Simulation summary

Cs3Pt2Cu in R-3c | PBEsol | calculated density 6.92 g/cm^3 | Fermi-level density of states 0.59 per eV per atom
Ni2SbTe2 in P63/mmc | r²SCAN | calculated density 7.55 g/cm^3 | ΔE vs. competing phases -36 meV atom⁻¹ | atomisation energy per atom 3.55 eV atom⁻¹ | Fermi-level density of states 0.44 per eV per atom
tetragonal AgCuI2 in I-42d | r²SCAN | calculated density 5.67 g/cm^3 | ΔE vs. competing phases 16 meV atom⁻¹ | atomisation energy per atom 2.57 eV atom⁻¹
cubic Zr4Cu4In3Sn in P-43m | r²SCAN | calculated density 7.55 g/cm^3 | ΔE vs. competing phases 22 meV atom⁻¹ | atomisation energy per atom 4.42 eV atom⁻¹ | Fermi-level density of states 0.25 per eV per atom
monoclinic Cs4Mn15S21 in C2/m | r²SCAN | calculated density 4.07 g/cm^3 | ΔE vs. competing phases 62 meV atom⁻¹ | atomisation energy per atom 3.89 eV atom⁻¹ | Fermi-level density of states 0.29 per eV per atom
cubic GaAl4Se8 in F-43m | r²SCAN+rVV10 | calculated density 4.78 g/cm^3 | ΔE vs. competing phases 66 meV atom⁻¹ | atomisation energy per atom 3.88 eV atom⁻¹ | Fermi-level density of states 0.56 per eV per atom
tetragonal LaPrHo2Sb2Se2 in I4/mmm | r²SCAN | calculated density 7.28 g/cm^3 | ΔE vs. competing phases 29 meV atom⁻¹ | Fermi-level density of states 0.35 per eV per atom
orthorhombic Rb4MgMoN4 in I222 | r²SCAN | calculated density 4.12 g/cm^3 | ΔE vs. competing phases 76 meV atom⁻¹ | atomisation energy per atom 3.38 eV atom⁻¹
tetragonal CuAl2O4 in P4_122 | r²SCAN+U | calculated density 4.59 g/cm^3 | ΔE vs. competing phases 50 meV atom⁻¹ [measured: CuAl2O4 (spinel, Fd-3m): density 4.6 g/cm³ (X-ray density)]
triclinic Bi3SbO8 in P-1 | r²SCAN | calculated density 8.84 g/cm^3 | ΔE vs. competing phases 4 meV atom⁻¹ | atomisation energy per atom 3.95 eV atom⁻¹
orthorhombic ZrSn2 in Fddd | HSE06 | calculated density 8.07 g/cm^3 | ΔE vs. competing phases -72 meV atom⁻¹
orthorhombic Mg2HfTe4 in Cmmm | r²SCAN+rVV10 | calculated density 6.01 g/cm^3 | ΔE vs. competing phases 57 meV atom⁻¹ | atomisation energy per atom 3.85 eV atom⁻¹
tetragonal Mg5Bi2Te2 in I-42d | r²SCAN+rVV10 | calculated density 4.59 g/cm^3 | ΔE vs. competing phases 6 meV atom⁻¹ | atomisation energy per atom 2.75 eV atom⁻¹
fluorite-type CoSi2 in Fm-3m | r²SCAN | calculated density 5.09 g/cm^3 | ΔE vs. competing phases -82 meV atom⁻¹ | atomisation energy per atom 5.09 eV atom⁻¹ | Fermi-level density of states 0.32 per eV per atom [measured: density 5 g/cm³ (cubic), cohesive energy 341.1 kcal/mol (latent heat of sublimation)]
rhombohedral Sc2Ti12W4B4C17 in R-3m | r²SCAN | calculated density 6.95 g/cm^3 | atomisation energy per atom 7.09 eV atom⁻¹ | Fermi-level density of states 0.222 per eV per atom
monoclinic Hf7Nb42Ge23 in Pm | r²SCAN | calculated density 8.99 g/cm^3 | ΔE vs. competing phases 25 meV atom⁻¹ | atomisation energy per atom 6.13 eV atom⁻¹ | Fermi-level density of states 0.37 per eV per atom